Task: estimate the PET-OMat-S (machine-learned potential) result for Mg₂Pd₄AuBi (R-3m).
Answer: volume 17.6 Å³/atom

Task: estimate the r2SCAN result for Cs₂SnBrCl₃I₂ (Fmm2).
Answer: energy of mixing from Cs2SnBr4I2 and Cs2SnCl4I2 in the I4/mmm structure 2.135 meV/atom